First-principles data

When AlBN$_{2}$ (space group R3m) (-0.75% axial strain in the [0001] direction) is calculated with HSE, the calculated band gap is 4.25 eV. We ran MACE-MPA-0 (machine-learned potential) on ordered Ga$_{0.4}$Al$_{0.6}$P$_{0.2}$Sb$_{0.8}$ (space group R3m) (sheared by +1.5% between the [0001] and [11-20] axes) and found that its energy difference ΔE with respect to the unstrained lattice is 0.457 meV atom⁻¹ and its stress in shear is 0.352 GPa.